DFT results

Formula	Symmetry	Method	Result
orthorhombic RbBBr4	Cmcm, orthorhombic	r2SCAN+rVV10	density of states effective mass for electrons 0.80 mₑ; effective density of states in the conduction band at 300 K 1.8e+19 cm⁻³; E_CB2 − E_CB1 0.34 eV; effective mass of a hole (m*h) 6.5 mₑ; density of states effective mass of holes 9.4 mₑ; NV (300 K) 7.2e+20 cm⁻³
rhombohedral SrAl2Sb2O7	R32, rhombohedral	DFT-r2SCAN	density of states effective mass for electrons 3.4 mₑ; effective density of states in the conduction band at 300 K 1.6e+20 cm⁻³; E_CB2 − E_CB1 1.31 eV; effective mass of a hole (m*h) 2.3 mₑ; density of states effective mass of holes 2.4 mₑ; NV (300 K) 9.6e+19 cm⁻³
monoclinic Ca2MnSbO6	P21/m, monoclinic	r2SCAN+U	density of states effective mass for electrons 3.0 mₑ; effective density of states in the conduction band at 300 K 1.3e+20 cm⁻³; energy offset of the next same-spin conduction band 1.60 eV; effective mass of a hole (m*h) 3.8 mₑ; density of states effective mass of holes 4.0 mₑ; NV (300 K) 2e+20 cm⁻³
cubic KLaFeAmO6	F-43m, cubic	r2SCAN+U	density of states effective mass for electrons 2.5 mₑ; effective density of states in the conduction band at 300 K 9.9e+19 cm⁻³; energy offset of the next same-spin conduction band 0.90 eV; absolute energy difference between the majority- and minority-spin conduction band edges 1.01 eV; effective mass of a hole (m*h) 2.4 mₑ; density of states effective mass of holes 3.7 mₑ
Ba4HfRu3O12	R-3m	DFT-r2SCAN	density of states effective mass for electrons 5.8 mₑ; effective density of states in the conduction band at 300 K 3.5e+20 cm⁻³; energy offset of the next same-spin conduction band 0.00 eV; effective mass of a hole (m*h) 8.2 mₑ; density of states effective mass of holes 8.9 mₑ; NV (300 K) 6.6e+20 cm⁻³
tetragonal Cs2K5O2Cl3	I4/mmm, tetragonal	r2SCAN+rVV10	density of states effective mass for electrons 0.45 mₑ; effective density of states in the conduction band at 300 K 7.7e+18 cm⁻³; E_CB2 − E_CB1 0.50 eV; effective mass of a hole (m*h) 2.0 mₑ; density of states effective mass of holes 5.2 mₑ; NV (300 K) 3e+20 cm⁻³
C16H10N4	P-1	r2SCAN+rVV10	density of states effective mass for electrons 2.5 mₑ; effective density of states in the conduction band at 300 K 1e+20 cm⁻³; E_CB2 − E_CB1 0.88 eV; effective mass of a hole (m*h) 4.1 mₑ; density of states effective mass of holes 5.5 mₑ; NV (300 K) 3.2e+20 cm⁻³
triclinic C18H12O14Y2	P-1, triclinic	r2SCAN+rVV10	density of states effective mass for electrons 3.1 mₑ; effective density of states in the conduction band at 300 K 1.4e+20 cm⁻³; E_CB2 − E_CB1 0.21 eV; effective mass of a hole (m*h) 37 mₑ; density of states effective mass of holes 15 mₑ; NV (300 K) 1.5e+21 cm⁻³